crystal & space group & system & method & remark & ΔE_b for electron capture, q = +4 (classical, from potential energy curves along the configuration coordinate) [eV] \\
\hline
monoclinic HfO2 & P21/c & interstitial Ti, net spin 0 μB at charge +4 and 1 μB at charge +3 & HSE06 & from an extrapolated curve; such barriers missed their lab check, and real ones can be far lower & 1.82 \\